Within transition-state theory on HSE06-D3(BJ)//r2SCAN+rVV10, the reaction Ru(tmm)(CO)3 → Ru(tmm)(CO)2* + CO (Ru(tmm)(CO)3 = tricarbonyl(trimethylenemethane)ruthenium) at a full inhibitor layer of (dimethylamino)trimethylsilane (bound by SiMe3(NMe2) + H* → SiC3H9* + C2H7N; 2.5 per nm²), less one molecule per cell, on OH-terminated amorphous HfO2 (6.7 OH nm⁻²) (1.19 nm² supercell, gas pressure 10 Pa) (remark: not checked against measurements; an unconfirmed saddle; one patch of a glass that a learned potential made; the top may be a constrained point on the way into the layer; with estimated vibrations) is found to have an Arrhenius activation energy for reaction from the adsorbed state (250 °C) of 1.96 eV, a log10 of the rate constant from the adsorbed state in s⁻¹ at 250 °C of -5.7, a log10(k_−1/s⁻¹) for the reverse step at 250 °C of 5.4 and a log10 of the reactive sticking coefficient at 250 °C of -15.6.

Within B2GP-PLYP-D3(BJ)//ωB97X-D3(BJ), the gas-phase dissociative electron attachment e⁻ + MoCpMe(CO)3 → MoCp(CO)3⁻ + CH3 (remark: not checked against measurements) is found to have a thermochemical threshold at 0 K of -0.75 eV.

The reaction MoF6 → MoF5* + F* on clean (100) surface of TiN (1.16 nm² supercell, gas pressure 10 Pa) was studied in transition-state theory on optB88-vdW//r2SCAN+rVV10 (remark: r2SCAN+rVV10 missed its lab check on sticking probabilities; a structure isn't fully relaxed; the path was followed in a higher electronic state), where its Arrhenius activation energy for reaction from the adsorbed state (250 °C) equals 0.38 eV, its log10 of the rate constant from the adsorbed state in s⁻¹ at 250 °C equals 9.7, its log10(k_−1/s⁻¹) for the reverse step at 250 °C equals -8.7 and its log10 of the reactive sticking coefficient at 250 °C equals 0.0.

Within PBE0-D3(BJ)//ωB97X-D3(BJ), the dissociative attachment process e + SnCl2 → Cl⁻ + SnCl in the gas phase (remark: not checked against measurements) is found to have a thermochemical threshold at 0 K of 0.40 eV.

Within r2SCAN + Landauer transport, the fcc Rh(111) / 4 atomic planes of CsCl-type NiAl(110) / fcc Rh(111) junction (listed from the bottom up, matched at 13:7:13 surface cells, strained by up to 1%, close-packed rows parallel, the two leads twinned) (remark: this method missed its lab check on sharp joins of pure metals; an idealized interface; it has moments that may be an artifact) is found to have an areal resistance of 1.09 fΩ m², an electron reflection coefficient R (mean) of 70.6 % and an areal Landauer conductance of 0.6495 ×10¹⁵ S/m².

Within r2SCAN + T-matrix and Boltzmann transport, the point defect Zn_Ga in zinc-blende gallium(III) arsenide (-1 charge state, excluding phonon scattering by free carriers) (remark: this method missed its lab check on dopants that give free carriers; the defect's scattering is probably a little low; the change in the bonds probably reaches beyond the atoms calculated) is found to have a lattice thermal conductivity at 300 K for a defect concentration of 1 × 10¹⁷ cm⁻³ of 42.6 W/m·K, a κph (T = 300 K, n_def = 1 × 10¹⁸ cm⁻³) of 42.5 W/m·K, a phonon contribution to the thermal conductivity at 300 K with 1 × 10¹⁹ defects per cm³ of 42.1 W/m·K, a κL at 300 K with 1 × 10²⁰ defects/cm³ of 38.6 W/m·K and a κph (T = 300 K, n_def = 1 × 10²¹ cm⁻³) of 26.4 W/m·K.

An O atom (bonded to 2 In and 2 Zn; 3.70 Å from the defect) at an O vacancy holding one H (charge +1; as H on metal; the missing O was bonded to 2 In, 1 Ga and 1 Zn; nearest metals In at 2.0 Å, In at 2.2 Å, Zn at 2.5 Å, Ga at 2.8 Å and Zn at 3.6 Å) in amorphous InGaZnO_x (In/Ga/Zn molar ratio 5/1/3) was studied in LAK on r2SCAN geometries (remark: such values missed their lab check; a learned potential made the glass; the structure isn't a minimum in HSE06; the sign means little, as η is near 1), where its ¹⁷O quadrupole coupling constant (C_Q) equals -2.23 MHz.

CH3 adsorbate on a bare α-Al2O3(0001) slab (molecular adsorbate, areal density 0.73 nm⁻²) was studied in RPBE-D3//r2SCAN+rVV10 (remark: not checked against measurements), where its adsorption energy, defined as E(adsorbate/surface) − E(surface) − E(free adsorbate) equals -0.63 eV.

Within PBE0-D3(BJ) on r2SCAN+rVV10 geometries, the reaction Si-H + CH3OH → Si-OCH3 + H2 of one molecule with one Si-H bond in a-SiCN:H with 39 at.% H (modeled as Si36N22C28H54) (for a representative 1.49 Å bond between the Si under attack (bound to 1 H, 2 N, 1 C) and the leaving-group H (bound to 1 Si)) (remark: barely checked against measurements; the glass is a bond-switching model; probably about 0.2 eV too low, to judge by coupled cluster on molecules) is found to have an energy of the transition state with respect to the separated reactants (free molecule and glass) of 1.52 eV and an activation energy relative to the molecule's lowest-energy state next to the bond of 2.08 eV.

Within r2SCAN, the point defect V_Se in 2H-tungsten diselenide (2H polytype, at the measured lattice, charge 0, atom: Se with 3 W at 2.49 Å, 3.5 Å from the defect) (remark: the vacancy's electrons may be shared out unevenly) is found to have a Se Bader charge q (ground state) of -0.53 e and a defect-induced change in the Bader charge on selenium of 0.01 e.

An O atom (bonded to 1 In, 1 Ga and 2 Zn; 2.39 Å from the defect) at an O vacancy holding one H (charge +1; as H on metal; the missing O was bonded to 2 In, 1 Ga and 1 Zn; nearest metals In at 1.8 Å, Zn at 2.2 Å, Ga at 2.2 Å, In at 2.5 Å and Zn at 3.4 Å) in amorphous In-Ga-Zn oxide (In:Ga:Zn = 1:3:6) was studied in r2SCAN (remark: not checked against measurements; a learned potential made the glass; includes a lasting rearrangement of the glass; without the cell's charged background, about 0.2 eV higher per unit of positive charge; with the core hole its sign may differ), where its initial-state O 1s binding energy relative to the average for oxygen in the defect-free film equals -0.10 eV and its initial-state contribution to the O 1s binding energy shift, referenced to the same atom with no defect present equals 0.47 eV.

Within HSE06, O on N's site next to a vacancy of Al in wurtzite AlN (P63mc) (in its lowest form at each charge) (remark: the spin is unsure; not checked against measurements) is found to have a (0/1−) CTL above the VBM of 1.96 eV, a rate of change with pressure of ET − EV for the (0/-1) level of 3 meV/GPa and a rate of change with pressure of EC − ET for the (0/-1) level of 40 meV/GPa.